InAu (space group No. 194); r2SCAN; density 11.59 g/cm³; energy above competing phases -20 meV/atom; cohesive energy 3.19 eV/atom; states at Fermi level 0.41 per eV per atom
hafnium disulfide (space group No. 87); r2SCAN; density 5.10 g/cm³; cohesive energy 5.85 eV/atom; vs measured: HfS2 (hexagonal, P-3m1): density 6.03 g/cm³ (theoretical density)
MgLi2PH (space group No. 127); r²SCAN+rVV10; density 1.89 g/cm³; cohesive energy 2.82 eV/atom
NaLiF2 (space group R-3m); r2SCAN; density 2.82 g/cm³; energy above competing phases 42 meV/atom; cohesive energy 4.12 eV/atom
Cd2Ni3S2 (space group No. 166); r2SCAN; density 6.85 g/cm³; cohesive energy 3.55 eV/atom; states at Fermi level 0.384 per eV per atom
Ir5Mg2SiB2 (space group No. 127); r2SCAN; density 13.95 g/cm³; energy above competing phases -87 meV/atom; cohesive energy 6.26 eV/atom; states at Fermi level 0.12 per eV per atom
RbPtTl4Se2 (space group P4/mmm); r²SCAN+rVV10; density 8.74 g/cm³; energy above competing phases 106 meV/atom; cohesive energy 3.15 eV/atom; states at Fermi level 0.35 per eV per atom
V3Nb2K3O14 (space group No. 157); r2SCAN; density 3.32 g/cm³; cohesive energy 5.72 eV/atom
RhScGeH (space group No. 129); r2SCAN; density 6.88 g/cm³; energy above competing phases 68 meV/atom; cohesive energy 4.70 eV/atom; states at Fermi level 0.45 per eV per atom
Rh2NiLaB2 (space group No. 65); r2SCAN; density 9.07 g/cm³; energy above competing phases 57 meV/atom; cohesive energy 5.92 eV/atom; states at Fermi level 0.32 per eV per atom
Be3Os (space group No. 139); r2SCAN; density 9.54 g/cm³; cohesive energy 5.20 eV/atom
Co2ZrSi2 (space group No. 139); r2SCAN; density 6.63 g/cm³; energy above competing phases -60 meV/atom; cohesive energy 5.64 eV/atom; states at Fermi level 0.41 per eV per atom
YKGeS4 (space group No. 4); r2SCAN; density 3.05 g/cm³; energy above competing phases -19 meV/atom; cohesive energy 4.40 eV/atom
ZnTl2Br4 (space group No. 4); r2SCAN; density 5.59 g/cm³; cohesive energy 2.60 eV/atom
Mg3ZrHg5 (space group R3m); r²SCAN+rVV10; density 9.95 g/cm³; energy above competing phases 59 meV/atom; cohesive energy 1.86 eV/atom; states at Fermi level 0.40 per eV per atom
Th2Sb3Se (space group No. 99); PBEsol; density 9.19 g/cm³; states at Fermi level 0.24 per eV per atom